First-principles data

Crystal & Case & Functional & Remark & Gibbs energy of the reactant complex relative to the separated reactants (25 °C) [kJ/mol] & Gibbs energy of the transition state relative to the separated reactants (Si-O forms, H-O forms, Si-H breaks and O-O breaks, 25 °C) [kJ/mol] & Gibbs energy of the product complex relative to the separated reactants (25 °C) [kJ/mol] \\
\hline
aqueous oxidation of the Si-H bond of SiH(CH3)2-H (a cluster model of hydrogen-rich SiC or SiCO) by H2O2 & one-step oxidation, [etchant] = 1 M, 3 extra explicit H2O & DLPNO-CCSD(T)/CBS//B3LYP-D4 plus ωB97M-V/SMD solvation & this method missed its lab check & 29.5 & 152.3 & -419.5 \\